Computed values

formula  space group  functional  remark  result  measured
CrCm₂N₄  Pnma  r²SCAN  -  calculated least direct gap 1.22 eV  -
AuRhSe₄  P2/m  r²SCAN  -  mean Bader basin volume (Au) 22.5 Å³; mean Bader basin volume (Rh) 15.7 Å³; mean Bader basin volume (Se) 23.6 Å³  -
CrRhZnGa  F-43m  r²SCAN  -  absorption of a small sphere in water (400 to 700 nm) 17 μm²/μm³; absorption of a small sphere in water (700 to 1350 nm) 9.1 μm²/μm³  -
La₆CuAg  I4/mmm  r²SCAN  -  states at the Fermi level 0.95 per eV per atom  -
Mo2N  Pmmn  r²SCAN  -  bulk modulus 323 GPa  Mo2N (phase not stated): bulk modulus = 301 GPa
Nb₃VMo₄  Pmmm  r²SCAN  -  states at the Fermi level per eV per atom of its element (Nb 4d) 0.37; states at the Fermi level per eV per atom of its element (V 3d) 0.62; states at the Fermi level per eV per atom of its element (Mo 4d) 0.51  -
BaAu₂Sn₂  P4/nmm  r²SCAN  -  states at Fermi level with spin-orbit coupling 0.44 per eV per atom  -
Sc5In4Ga  P4/mmm  r²SCAN  -  bulk modulus 74 GPa  -
In₇Sn₃Bi₂  P2/m  r²SCAN  -  reflectance (450 nm) 83 %; reflectance (550 nm) 84 %; reflectance (633 nm) 84 %; reflectance (650 nm) 84 %  -
CsK2UF6  R3  r2SCAN+U shifted to the HSE06 gap  -  refractive index at long wavelengths 1.48; electronic permittivity 2.20; refractive index at 589 nm 1.51; birefringence at long wavelengths 0.007; birefringence at 589 nm 0.014; onset of direct absorption at 1 per μm 3.23 eV  -
SrCa₂YTe₄  P2/m  r2SCAN+rVV10  metallic, and in good metals electrons carry most of the heat  bulk over shear modulus 1.62; longitudinal sound speed 4.11 km/s; transverse sound speed 2.39 km/s; mean sound speed 2.65 km/s; Debye temperature 249 K; minimum lattice thermal conductivity 0.49 W/(m K)  -
K3Pr2PmSe6  C2/m  r2SCAN+rVV10  -  volume 30.7 Å³/atom  -
C₉H₁₄CdN₃NaO₁₀  P-1  r2SCAN+rVV10  -  mean electron mass 13.00 m_e  -
Hf₂MoGa  P4/mmm  r²SCAN  -  absorption of a small sphere in water (400 to 700 nm) 9.6 μm²/μm³; absorption of a small sphere in water (700 to 1350 nm) 5.1 μm²/μm³  -
ZrCrB₄  Cmmm  r²SCAN  -  field gradient Vzz (Zr) -2.37 ×10²¹ V/m²; field gradient's asymmetry (Zr) 0.38; quadrupole coupling size (Zr) 10.1 MHz; highest NQR line (Zr) 2.94 MHz; field gradient Vzz (Cr) 1.82 ×10²¹ V/m²; field gradient's asymmetry (Cr) 0.64  -
LaCuGa  Pnma  r²SCAN  -  mean Bader basin volume (La) 23.0 Å³; mean Bader basin volume (Cu) 18.3 Å³; mean Bader basin volume (Ga) 21.3 Å³  -